Calculated properties

We ran r²SCAN+rVV10 on In3AsSe3(20-1) in Cm, #8 (remark: may be polar) and found that its γ_surf is 0.6 J m⁻².